Q: What does r²SCAN + a Boltzmann size-effect model give for B2 PdAl ((001) single crystal, in-plane transport perpendicular to [100], fully diffuse surface scattering (p = 0)) (remark: not checked against measurements; its bulk resistivity comes from a calculation that missed its lab check)?
A: The resistivity at 295 K for a film thickness of 5 nm is 17.1 micro-ohm cm, the resistivity at 295 K for a film thickness of 10 nm is 12.7 micro-ohm cm and the resistivity at 295 K for a film thickness of 20 nm is 10.1 micro-ohm cm.

Task: estimate the PBEsol on rescaled r²SCAN geometries result for H trapped at a vacancy of N in TiN (Fm-3m) (H next to 6 Ti) (remark: not checked against measurements).
Answer: vacancy trapping energy of interstitial hydrogen neglecting zero-point energy (positive when trapping is favorable) 2.79 eV and E$_{b}$(H–vacancy) for interstitial H (positive = bound, incl. r²SCAN ZPE) 2.88 eV

Task: estimate the r²SCAN ΔSCF on HSE06+D3(BJ) geometries result for a B atom (bonded to 3 N at 1.44 Å; 1.8 Å into the h-BN from the interface) in a stack of h-BN on monolayer MoS2 (remark: atoms' shifts narrowly missed their lab check; one small model of the interface).
Answer: core-level B 1s binding-energy shift (relative to the mean line inside the h-BN) -0.08 eV

Task: estimate the r²SCAN+rVV10 result for bis(ethylcyclopentadienyl)ruthenium adsorbed on a full inhibitor layer of acetylacetone (enol) (bound by Hacac → C5H7O2* + ½ H2; 2.7 per nm²), less one molecule per cell, on Cu (111), bare (1.48 nm² supercell) (remark: not checked against measurements; the inhibitors move aside, over an unknown barrier).
Answer: molecular adsorption energy, E(surface + molecule) − E(surface) − E(molecule) -1.04 eV

Task: estimate the PBE0-D3(BJ) result for the gas-phase reaction GeH3(OtBu) → GeH3(OH) + Me2C=CH2 (remark: not checked against measurements).
Answer: reaction enthalpy at 298 K 63.2 kJ/mol and reaction entropy at a temperature of 298 K and a pressure of 1 bar 175 J/(mol K)

Q: What does HSE06 ΔSCF on r²SCAN geometries give for a Zn atom (neighbours O at 1.87, 1.87 and 1.89 Å; nearest metal Zn at 3.10 Å; 2.71 Å from the defect) at an O vacancy (charge +2; the missing O was bonded to 1 In and 3 Zn; nearest metals Zn at 2.0 Å, Zn at 2.3 Å, In at 2.6 Å, Zn at 2.7 Å and Zn at 3.3 Å) in amorphous In-Zn mixed oxide with a molar In-to-Zn ratio of 1:3 (remark: not checked against measurements; a learned potential made the glass; without the cell's charged background, about 0.2 eV higher per unit of positive charge)?
A: The E$_{B}$(Zn 2p) − ⟨E$_{B}$(Zn 2p, defect-free film)⟩ is 0.33 eV.

Q: What does PBE0-D3(BJ)/SMD//B3LYP-D4 give for the oxidative attack of HO$_{2}$⁻ on the Si–Si bond of the Si(OH)$_{3}$–SiH$_{3}$ cluster model of Si in water (4 additional explicit water molecules, 1 M etchant, stepwise oxidation) (remark: this method missed its lab check)?
A: The reactant-complex free energy at 25 °C, referenced to the free reactants is -20.3 kJ/mol, the first transition-state free energy referenced to the reactants at infinite separation (silicon–oxygen bond formation, 25 °C) is 26.8 kJ/mol, the Gibbs energy of the addition intermediate at 25 °C measured from the isolated reactants is 2.8 kJ/mol, the G$_{rel}$ of TS2 (Si–O formation + Si–Si scission + O–O scission + H transfer, 25 °C, zero at isolated reactants) is 21.0 kJ/mol and the G$_{rel}$ of the product complex (25 °C, reference: infinitely separated reactants) is -545.5 kJ/mol.

Task: estimate the transition-state theory on PBE0-D3(BJ) result for the gas-phase reaction GeH3(SH) → GeH2 + H2S (remark: not checked against measurements; the saddle lies below the separated products).
Answer: log10 of the first-order rate coefficient at the high-pressure limit, in s⁻¹, at 200 °C -7.9, log10 of the first-order rate coefficient at the high-pressure limit, in s⁻¹, at 300 °C -4.2 and log10 of the first-order rate coefficient at the high-pressure limit, in s⁻¹, at 400 °C -1.5

Task: estimate the PBEsol ΔSCF on r²SCAN+rVV10 geometries result for an O atom (in C10H14CuO4; bonded to C, and to Mo of the surface) of the adsorbed product of the step Cu(acac)2 → Cu(acac)* + acac* on bare (110)-oriented molybdenum surface (at a coverage of 0.89/nm²) (remark: its lab check passed, but had no case like this; the product may have lower forms).
Answer: E$_{B}$(O 1s) (E$_{F}$ = 0, calibrated to one experimental line) 530.97 eV

Q: What does RPBE//rev-vdW-DF2 give for the ring opening of cyclic C6* to a C6* chain on the Ir(111) surface (chain-C6: a chain of bare carbon atoms, ring-C6: a ring of bare carbon atoms) (remark: not checked against measurements)?
A: The reaction energy with each species adsorbed separately is -0.14 eV.

Task: estimate the LAK result for a V_O defect in the TaN(001)–a-HfO$_{2}$–TaN(001) sandwich (at interface 2, 1.9 Å away from the last atomic plane of the electrode, bonded to 2×Hf and 1×Ta, 8.0×10¹³ cm⁻²) (remark: one site in one model; the defect moves or rebonds away from this site; includes a wider rearrangement of the stack; another form of the defect shifts it differently; only its sign was checked against measurements).
Answer: change in the barrier to electrons at the gate electrode (positive when the effective work function goes up) 0.23 eV

Task: estimate the HSE06-D3(BJ)//r²SCAN+rVV10 result for the reaction Hf(OiPr)4 → Hf(OiPr)3* + OiPr* (Hf(OiPr)4 = tetraisopropoxohafnium) on amorphous Al2O3 with 7.2 OH per nm² (2.22 nm² cell) (remark: r2SCAN+rVV10 missed its lab check on barriers; a higher saddle may lie on the way; an unconfirmed saddle; one patch of a glass that a learned potential made; other bonds change too; the saddle may be that of another motion; the slab has a lower form).
Answer: E$_{TS}$ relative to the separated reactants -2.63 eV

Q: What does LC-ωPBE-D3(BJ)/SMD//B3LYP-D4 give for the reaction between H$_{2}$O$_{2}$ and Al(OH)$_{2}$(OAl(OH)$_{2}$(H$_{2}$O))(H$_{2}$O) in water yielding Al(OH)$_{2}$(OOH)(H$_{2}$O) and Al(OH)$_{3}$(H$_{2}$O) (un-ionized molecules at 1 M in pure water, without explicit solvation) (remark: checked against only a few measurements)?
A: The free-energy change ΔG from reactants to products at 25 °C is 57.1 kJ/mol.

Task: estimate the scalar-relativistic r²SCAN result for the Kr + Re system (two neutral atoms in free space) (lowest state found, φ defined by V(r) = (Z_1Z_2e²/4πε_0r)φ(r)) (remark: not checked against measurements).
Answer: V(r)/[Z₁Z₂e²/(4πε₀r)] at a separation of 0.8 Å 0.0117, V(r)/[Z₁Z₂e²/(4πε₀r)] at a separation of 0.9 Å 0.00818 and V(r)/[Z₁Z₂e²/(4πε₀r)] at a separation of 1 Å 0.00576

Q: What does r²SCAN on r²SCAN+rVV10 geometries give for an F atom (bonded to C; F-C 1.35 Å; one of 2 alike) of intact adsorbed hexafluorobutadiene on bare (0001)-oriented ruthenium surface (at a coverage of 0.99/nm²)?
A: The Bader effective charge of fluorine in the ground state is -0.66 e, the final-state partial charge on F from Bader analysis, including the charge of the core hole is 0.02 e and the ΔN$_{Bader}$ of the adsorbate (core-hole state minus ground state, overestimates charge transfer) is 0.68.

Task: estimate the transition-state theory on r²SCAN+rVV10 result for the reaction F* + MoCl5 → Cl* + MoFCl4 on a-Si$_{3}$N$_{4}$ (F: 4.3 nm⁻², NH: 4.3 nm⁻²) (1.16 nm² surface unit cell, gas-phase pressure of 10 Pa) (remark: this method missed its lab check on sticking probabilities; a lower path may exist; its edge-sharing tetrahedra may be unusually reactive; one patch of a glass that a learned potential made; the slab has a lower form; with estimated vibrations).
Answer: log₁₀ of the net reaction rate per surface site (s⁻¹) at 150 °C, side reactions ignored -7.0, log₁₀ of the net reaction rate per surface site (s⁻¹) at 250 °C, side reactions ignored -5.8, log₁₀ of the net reaction rate per surface site (s⁻¹) at 350 °C, side reactions ignored -5.0 and log₁₀ of the net reaction rate per surface site (s⁻¹) at 450 °C, side reactions ignored -4.3